Computed values

* hydroxylated (-111) face of monoclinic-phase HfO2 bearing 2.3 terminal and 2.3 bridging OH groups per square nanometer, surface Hf atom (bonded to 6 O, and to C of the adsorbate; 1.6 Å below the adsorbate-free surface's top heavy atom) beside intact adsorbed AlEt3, at a coverage of 0.76/nm²: HSE06 ΔSCF on r2SCAN+rVV10 geometries (remark: its lab check passed, but had no case like this; its calibration, in a metal, may not carry over; a bond of the surface opens; less sure for a transition metal in a compound) Hf 4f7/2 core ionization energy (relative to the vacuum level of the surface with no adsorbate, calibrated using one experimental peak) 21.36 eV